Simulation summary

Intact adsorbed Hf(NEtMe)4 on clean (111) facet of bixbyite-structured In2O3 (adsorbed at a surface density of 0.56 × 10¹⁴ per cm²) was studied in r²SCAN on r²SCAN+rVV10 geometries, where its vacuum-level shift upon adsorption (vs. the adsorbate-free surface) equals -0.74 eV.

(CH3)3CNH2* → CH3C(CH2)(CH3)NH2* + H* on Rh(111) precovered with 3.0 PF3/nm² (A = 1.01 nm²) was studied in optB88-vdW//rev-vdW-DF2 (remark: the same calculation in rev-vdW-DF2 missed its lab check on clean surfaces' barriers), where its activation energy (Ea) relative to the adsorbed reactant state equals 0.98 eV and its transition-state destabilization relative to the clean surface, both energies referenced to the gas (positive = less stable) equals -0.11 eV.

A surface Ga atom (bonded to 3 N, and to N of the adsorbate; level with the adsorbate-free surface's top heavy atom; Ga-N 1.86 to 2.00 Å, Ga-adsorbate N 2.15 Å) beside the adsorbed product of the step NH3 → NH2* + H* (NH3 dissociates at a bond to H) on clean (10-10) surface of GaN (adsorbed at a surface density of 1.01 × 10¹⁴ per cm²) was studied in HSE06 ΔSCF on r²SCAN+rVV10 geometries (remark: its lab check passed, but had no case like this; its calibration, in a metal, may not carry over; the product may have lower forms), where its Ga 2p3/2 core ionization energy (relative to the vacuum level of the surface with no adsorbate, calibrated using one experimental peak) equals 1121.90 eV.

Within HSE06 on r²SCAN geometries, cadmium-doped 4H-SiC (P6_3mc) with [Cd_C] = 7.6×10²⁰ cm⁻³ (1.56% of that sublattice) (periodic supercell, dopant charge state q = 0, h site next to 4 Si, undoped r2SCAN cell parameters, site point group 3m, SOC not included) (remark: not checked against measurements) is found to have a calculated mean energy of the lowest minority-spin Cd p level in the gap (above the valence band edge) of 1.92 eV, a calculated bottom of the lowest minority-spin Cd p level in the gap (above the valence band edge) of 1.88 eV, a calculated top of the lowest minority-spin Cd p level in the gap (above the valence band edge) of 1.93 eV, a filling of the lowest minority-spin Cd p level in the gap of 100 % and a share on Cd of the lowest minority-spin Cd p level in the gap of 28 %.

Within harmonic transition-state theory on r²SCAN+rVV10//rev-vdW-DF2, the reaction CCO* → C2* + O* on Mo(321) precovered with 18.9 O per nm² (1.11 nm² cell) (remark: the same calculation in rev-vdW-DF2 missed its lab check on clean surfaces' barriers; the surface itself rearranges; the layer rearranges into a higher form than its reference, and a lower one may exist; an adsorbed state may be short-lived; the layer has a lower arrangement that the search missed; the barrier may be too high, as the path starts above the reactants' lowest state; counts from the reactant's rearranged layer; the top may be too high, as its layer is in a higher form than the reactant's; may include a further rebuilding of the surface) is found to have a log10(k_rev/s⁻¹) at 300 °C, per site at unit coverages of -9.0.

Within DFT-r2SCAN, an O atom (bonded to 3 Ga; 3.19 Å from the defect) at an O vacancy (charge 0; the missing O was bonded to 2 Ga and 1 Zn; nearest metals Ga at 1.6 Å, Ga at 1.7 Å, Zn at 2.6 Å, Ga at 3.0 Å and Ga at 3.3 Å) in amorphous GaZnO_x (Ga/Zn = 5/1) (remark: such values missed their lab check; a learned potential made the glass) is found to have an oxygen-17 quadrupolar coupling C_Q of 5.59 MHz and an asymmetry parameter η of the electric field gradient tensor of 0.43.

Within r²SCAN+rVV10, Fe_4/CH3–Si(111) (one CH3 on each top-layer Si atom) (most stable 3D or vertical isomer) (remark: may include a change of the surface itself; an atom lies within the surface; the lowest form lies wholly beneath the top layer) is found to have a shortest Fe-Fe bond length in the cluster of 2.22 Å, a d_min(H_surf) of 1.77 Å, a Hirshfeld net spin population N↑ − N↓ of the cluster of 5.3 μ_B and a cluster–substrate binding energy excluding the relaxation of the detached cluster (positive = bound) of 5.15 eV.

Within HSE06 on r²SCAN geometries, a Zn atom (bonded to 4 O; 3.61 Å from the defect) at an O vacancy (charge +2; the missing O was bonded to 3 In and 1 Ga; nearest metals In at 2.2 Å, In at 2.3 Å, Ga at 2.4 Å, In at 2.5 Å and In at 3.3 Å) in amorphous indium gallium zinc oxide with an atomic ratio of In:Ga:Zn = 2:1:1 (remark: such values missed their lab check; a learned potential made the glass; the sign means little, as η is near 1) is found to have a ⁶⁷Zn NMR quadrupolar coupling parameter C_Q of -16.9 MHz.